Calculated properties

| crystal | case | theory | minimum Hirshfeld spin population on any I atom | most positive spin population of an individual iodine atom from Hirshfeld analysis |
|---|---|---|---|---|
| gaseous SiFI3⁺ | doublet, cation of: fluorotriiodosilane | ωB97X-D3(BJ) | -0.01 | 0.50 |
| gaseous SiBrI3⁺ | doublet, rearranged, cation of: bromotriiodosilane | ωB97X-D3(BJ) | -0.01 | 0.50 |
| gaseous SnHI3⁺ | doublet, cation of: hydridotriiodotin | ωB97X-D3(BJ) | -0.01 | 0.50 |
| gaseous CClI3⁺ | doublet, rearranged, cation of: chlorotriiodomethane | ωB97X-D3(BJ) | 0.00 | 0.49 |